## precursor complex for gas-phase conversion of MoF6 and Si(NH2)4 into Mo(NH2)F5 and SiF(NH2)3, singlet; second reactant: a molecular model of an amino group; surface modeled: silicon nitride
r2SCAN-D4//ωB97X-D3(BJ) results
remark: not checked against measurements
relative enthalpy ΔH at 298 K (isolated reactants taken as zero): -61.4 kJ/mol

## diamond-cubic Ge (Fd-3m), V on Ge's site, charge -1, 2 unpaired electrons, no free-carrier scattering, 1e20 defects/cm³
PBEsol (partly with r2SCAN force constants) + T-matrix and Boltzmann transport results
remark: the same calculation in r2SCAN missed its lab check on dopants that give free carriers; leaves out scattering by the defect's spin or reorientation; from a small supercell, whose images affect the defect strongly; the host's gap nearly or wholly closes in this functional
mode-averaged phonon scattering rate at 0.5 THz due solely to defect-induced mass disorder: 0.0012 ns⁻¹
mode-averaged phonon scattering rate at 1 THz due solely to defect-induced mass disorder: 0.022 ns⁻¹
mode-averaged phonon scattering rate at 1.5 THz due solely to defect-induced mass disorder: 0.18 ns⁻¹
mode-averaged phonon scattering rate at 2 THz due solely to defect-induced mass disorder: 1.4 ns⁻¹
mode-averaged phonon scattering rate at 3 THz due solely to defect-induced mass disorder: 4.1 ns⁻¹
mode-averaged phonon scattering rate at 4 THz due solely to defect-induced mass disorder: 0.86 ns⁻¹

## O vacancy near the interface of SiO2 on polar 4H-SiC surfaces, depth 0.9 Å from interface 1 into amorphous SiO2, 4H-SiC Si face (0001)
DFT (r2SCAN) results
remark: one site in one model; a metastable level in HSE06; the same calculation in HSE06 missed its lab check
thermodynamic transition level ε(+2/+1) relative to the 4H-SiC valence band maximum: 0.31 eV

## GeHF2-GeH3 + HF reaction in water (Ge-Ge cleavage, Ge cluster model), 3 extra explicit H2O, [etchant] = 1 M, associative pathway
LC-ωPBE-D3(BJ)/SMD//B3LYP-D4 results
remark: this method missed its lab check; the vibrations don't confirm a saddle; ωB97M-V's barriers for Ge and SiGe are far above those from measured etch rates
Gibbs energy of activation at 25 °C taken as the largest increase from the reactants or any preceding minimum: 176.5 kJ/mol
log10 of the per-bond transition state theory rate in s⁻¹ at 25 °C in 1 M etchant: -18.1

## pyrrole adsorbed on a free monolayer of MoS2, molecular adsorption, coverage 0.72 nm⁻²
r2SCAN+rVV10 results
remark: not checked against measurements
adsorption energy (negative if bound): -0.49 eV

## amorphous 10:1:1 indium-gallium-zinc oxide, O atom (bonded to 2 In and 1 Zn; 2.80 Å from the defect) at an O vacancy holding one H (charge +1; as H on metal; the missing O was bonded to 3 In; nearest metals In at 2.1 Å, In at 2.3 Å, In at 2.4 Å, In at 2.9 Å and Zn at 3.2 Å)
DFT (r2SCAN) results
remark: not checked against measurements; a learned potential made the glass; without the cell's charged background, about 0.2 eV higher per unit of positive charge; with the core hole its sign may differ
O 1s binding energy shift without final-state effects, relative to the O average in the defect-free film: -0.15 eV
initial-state ΔBE(O 1s) vs. the same atom without the defect: 0.18 eV

## aqueous reaction between the HF2⁻ anion and SiH(SiH3)2-H (a cluster analogue of silicon) that breaks the Si–H bond, 1 further explicit water, etchant at 1 mol/L, associative path
r2SCAN-D4/SMD//B3LYP-D4 results
remark: this method missed its lab check; with so few waters the separated reactants lie too high, so the etchant seems too reactive
free energy of the pre-reaction complex with respect to the isolated reactants at 25 °C: 32.4 kJ/mol
first transition-state free energy referenced to the reactants at infinite separation (silicon–fluorine bond formation, 25 °C): 65.3 kJ/mol
Gibbs free energy of the intermediate (adduct) relative to the separated reactants at 25 °C: 60.8 kJ/mol
Gibbs energy of the second transition state relative to the separated reactants (Si-F forms, Si-H breaks and H transfer, 25 °C): 87.2 kJ/mol
G(product complex) − G(separated reactants) at 25 °C: -42.7 kJ/mol

## amorphous InGaZnO4, O atom (bonded to 1 Ga and 2 Zn; 3.40 Å from the defect) at an O vacancy holding one H (charge +1; as H on metal; the missing O was bonded to 1 Ga and 2 Zn; nearest metals Zn at 1.8 Å, Zn at 2.6 Å, Ga at 3.5 Å, Zn at 3.6 Å and Zn at 3.6 Å)
HSE06 on r2SCAN geometries results
remark: such values missed their lab check; a learned potential made the glass; includes a lasting rearrangement of the glass
¹⁷O quadrupole coupling constant (C_Q): 4.44 MHz

## S-covered Ru(0001) at a coverage of 4.0 S atoms/nm², starting from the clean surface, reaction 1/2 S2(g) → S(surface), surface area of 0.76 nm² per cell
r2SCAN+rVV10 results
remark: this method missed its lab check
mean ΔE_rxn from zero up to this coverage: -3.67 eV
mean reaction energy between 1.3 nm⁻² and this coverage: -3.65 eV

## hydroxylated m-ZrO2(-111) slab carrying 4.5 bridging OH per nm², tetrakis(dimethylamido)hafnium adsorbed on a full inhibitor layer of (dimethylamino)trimethylsilane (bound by SiMe3(NMe2) + H* → SiC3H9* + C2H7N; 3.0 per nm²), A = 1.33 nm² per cell
r2SCAN+rVV10 results
remark: not checked against measurements
adsorption energy for molecular (undissociated) adsorption, negative if favourable: -0.70 eV

## ScNiGe (Pnma), relaxed using the r2SCAN functional, b the shortest axis and c the longest
r2SCAN with spin–orbit coupling results
ballistic conductance per unit area across the (001) plane: 0.299 ×10¹⁵ S/m²
ballistic conductance per unit area across the (100) plane: 0.398 ×10¹⁵ S/m²
ballistic conductance per unit area across the (010) plane: 0.607 ×10¹⁵ S/m²
ballistic conductance per unit area across the (110) plane: 0.547 ×10¹⁵ S/m²
ballistic conductance per unit area across the (101) plane: 0.369 ×10¹⁵ S/m²
ballistic conductance per unit area across the (011) plane: 0.552 ×10¹⁵ S/m²

## D022 HfGa3 (I4/mmm)
hybrid DFT (HSE06) results
remark: not checked against measurements
ρ₀λ product along a (constant mean free path approximation): 14.5 ×10⁻¹⁶ Ω m²
product of bulk resistivity and electron mean free path for current along c, with constant mean free path: 16.6 ×10⁻¹⁶ Ω m²
direction-averaged ρ₀λ product (constant mean free path approximation): 15.2 ×10⁻¹⁶ Ω m²

## 3C-SiC (F-43m), interstitial Mo
DD-RSH-CAM results
remark: a lower state may be missing; this method missed its lab check on levels
emission bandwidth at 300 K for electron capture by a center of charge +2: 0.54 eV

## amorphous In-Ga-Zn oxide (In:Ga:Zn = 2:2:1), O atom (bonded to 3 Ga at 1.84 to 1.98 Å), defect-free, quenched sample 7
LAK on r2SCAN geometries results
remark: such values missed their lab check; a learned potential made the glass
¹⁷O quadrupole coupling constant (C_Q): 4.46 MHz

## amorphous indium gallium oxide (1:1 In:Ga) with one O replaced by F, O site, first coordination shell in the undefected structure: 2 Ga (1.84, 1.86 Å) + 1 In (2.08 Å)
DFT (r2SCAN) results
remark: a learned potential made the glass; not checked against measurements; one site in one model; includes a lasting rearrangement of the glass
transition level ε(-/+) measured down from the CBM: -1.44 eV

## C2H6 on Al/Sc-terminated Al3Sc(111)
rev-vdW-DF2 results
maximum C–H bond distance in the adsorbate: 1.11 angstrom
carbon–carbon bond length in the adsorbate: 1.52 angstrom